First-principles data

Compound, Space group, Case, Theory, Total spin magnetic moment of the cell [μ_B], Highest spin moment of any atom [μ_B]
Ba2LaNbO6, "C2/m, #12", "neutral lanthanum vacancy, simulation box of 40 atoms", r2SCAN meta-GGA, 3, 0.598